Calculated properties

Q: What does DD-RSH-CAM give for Cd1 O6 Te1 Ti1 (space group #149)?
A: The calculated energy gap is 5.27 eV.

Task: estimate the DFT-HSE06 result for N1 S1 Ta1 (space group #12).
Answer: calculated direct band gap 2.567 eV

Q: What does DD-r2SCANH give for BiNbO4 (space group C2)?
A: The strong optical absorption onset E$_{onset}$ at 10 μm⁻¹ is 5.519 eV, the reflectance (589 nm) is 13.58 %, the refractive index at 589 nm is 2.167, the extinction coefficient at 589 nm is 0.000, the refractive index at 193 nm is 3.194 and the extinction coefficient at 193 nm is 1.000.

Task: estimate the LDA (VWN) result for Sc2RuIr (space group P4/mmm).
Answer: mean density of states in a window of roughly ±0.2 eV centred on E$_{F}$ 0.442 states/eV per atom and Fermi velocity averaged over the Fermi surface 6.156 10⁵ m/s

Task: estimate the DFT-PBEsol result for chalcopyrite copper indium telluride (-3% strain along [100], no Poisson relaxation) (remark: without LO-TO splitting).
Answer: highest phonon wavenumber at q = 0 (without LO–TO splitting) 195 cm^-1

Task: estimate the PET-OMat-S (machine-learned potential) result for V4Al3 (space group I4/mmm) (remark: without LO-TO splitting).
Answer: highest phonon wavenumber at q = 0 (without LO–TO splitting) 360 cm^-1

Q: What does DFT-PBEsol give for ordered Sn$_{0.1}$Ge$_{0.3}$Si$_{0.6}$ (space group #44) ((100) in-plane biaxial strain of -1.5%)?
A: The atomic volume is 21.6 A^3/atom.

Task: estimate the HISS result for CdZn3W4O16 (space group P2) (-1% biaxial strain in the (100) plane).
Answer: calculated energy gap 5.15 eV

Q: What does DFT (LDA) give for Al4PAs2Sb (space group Pmm2)?
A: The atomic volume is 23.1 A^3/atom.

Task: estimate the DFT-r2SCAN result for Ga4AlN2As3 (space group R3m) (remark: without LO-TO splitting).
Answer: highest phonon wavenumber at q = 0 (without LO–TO splitting) 691 cm^-1

Q: What does WC give for L12 TiCo$_{3}$ (space group #221)?
A: The mean density of states in a window of roughly ±0.2 eV centred on E$_{F}$ is 1.119 states/eV per atom, the Fermi velocity averaged over the Fermi surface is 2.409 10⁵ m/s, the spin polarization around the Fermi energy is -77.29 % and the highest spin moment of any atom is 1.115 μB.

Q: What does DFT-PBEsol give for Fr2CsK3I6 (space group C2/m)?
A: The atomic volume is 50.0 A^3/atom.